Ti8Al2C3N3 [P3m1]; PBEsol; K_0 195 GPa
Ga2SiS [I-42d]; vdW-DF2; K_0 48 GPa
HfZr2Fe6Al3 [Immm]; MACE-MPA-0 (machine-learned potential); K_0 142 GPa
Hf2CrIn [P4/mmm]; PBEsol; K_0 129 GPa
ordered Si0.75Ge0.25C [Amm2]; PBEsol; K_0 197 GPa
Ag2Cu5Al5 [P3m1]; PBEsol; K_0 117 GPa
Nb5Cu [P2/m]; PBEsol; K_0 180 GPa
Y3Pt2Cd4 [C2/m]; PET-OMAD-S (machine-learned potential); K_0 75 GPa
Fe3Co2Ni7 [Pmmm]; EAM (force field); K_0 160 GPa
ZrNbSe4 [P2/m]; rVV10; K_0 40 GPa
Ba4SiGe [R-3m]; PBEsol; K_0 23 GPa
YAg2GaAl [P4/nmm]; PET-OMAD-S (machine-learned potential); K_0 90 GPa